First-principles data

Calculations on an ultrathin sheet of hafnium zirconium tin telluride HfZrSn2Te8 (biaxially strained in plane by -1.5%) with PBEsol yield a WF of 4.90 eV.
Calculations on an ultrathin sheet of gallium (Ga) with r²SCAN yield a WF of 4.15 eV.
Calculations on an ultrathin sheet of niobium disulphide (NbS2) (biaxially strained in plane by +1%) with PBEsol yield a WF of 6.11 eV.
With r2SCAN+D3(BJ), we obtain for an ultrathin sheet of BrCILa2N (remark: doubtful) a WF of 4.75 eV.
With r²SCAN, we obtain for an ultrathin sheet of S2Se2TaW (remark: doubtful) a WF of 5.71 eV.
Calculations on an ultrathin sheet of HfSeTe with LDA yield a WF of 5.00 eV.
With LDA, we obtain for an ultrathin sheet of manganese disulfide (MnS2) (remark: not the ground state) a WF of 5.84 eV.
Calculations on an ultrathin sheet of SeTeTi (uniaxial ε = -1% along the shortest lattice translation) with PBE (remark: doubtful) yield a WF of 5.02 eV.